1. PbSe2 (space group I4/mcm): r2SCAN+rVV10 E_form -0.4 eV atom⁻¹
2. hexagonal Sc6K2Te9 (space group P63/mcm): r2SCAN+rVV10 E_form -1.4 eV atom⁻¹